crystal & space group & method & result \\
\hline
TaPd$_6$Au & P4/mmm, No. 123 & r2SCAN meta-GGA & Au-site V$_{zz}$ 4.19 ×10²¹ V/m²; asymmetry parameter η of the Au EFG tensor 0.00 \\
HfCoRhPt & Pmmm, No. 47 & r2SCAN meta-GGA & Pt-site V$_{zz}$ 14.9 ×10²¹ V/m²; asymmetry parameter η of the Pt EFG tensor 0.96 \\
CrIr$_3$ & Pm$\bar{3}$m, No. 221 & r2SCAN meta-GGA & Ir-site V$_{zz}$ -4.28 ×10²¹ V/m²; asymmetry parameter η of the Ir EFG tensor 0.00; magnitude of C$_Q$(Ir) 84.5 MHz; highest-frequency Ir NQR line 42.2 MHz \\
V$_4$AuSiC$_2$ & P$\bar{6}$m2, No. 187 & r2SCAN meta-GGA & Au-site V$_{zz}$ -20.3 ×10²¹ V/m²; asymmetry parameter η of the Au EFG tensor 0.00; magnitude of C$_Q$(Au) 269 MHz; highest-frequency Au NQR line 134 MHz \\
V$_3$Co$_3$Pt$_2$ & Pmmm, No. 47 & r2SCAN meta-GGA & Pt-site V$_{zz}$ -2.98 ×10²¹ V/m²; asymmetry parameter η of the Pt EFG tensor 0.67 \\
IrSe$_2$Br$_{12}$ & C2/m, No. 12 & r²SCAN+rVV10 & Ir-site V$_{zz}$ 25.5 ×10²¹ V/m²; asymmetry parameter η of the Ir EFG tensor 0.96; magnitude of C$_Q$(Ir) 504 MHz; highest-frequency Ir NQR line 288 MHz \\
Mo2IrPt & Pmm2 & r2SCAN meta-GGA & Ir-site V$_{zz}$ 2.44 ×10²¹ V/m²; asymmetry parameter η of the Ir EFG tensor 0.81; magnitude of C$_Q$(Ir) 48.2 MHz; highest-frequency Ir NQR line 26.6 MHz; Pt-site V$_{zz}$ 13.8 ×10²¹ V/m²; asymmetry parameter η of the Pt EFG tensor 0.19 \\
AgAu$_2$Bi & P4/mmm, No. 123 & r2SCAN meta-GGA & Au-site V$_{zz}$ -10.3 ×10²¹ V/m²; asymmetry parameter η of the Au EFG tensor 0.00; magnitude of C$_Q$(Au) 136 MHz; highest-frequency Au NQR line 68.0 MHz \\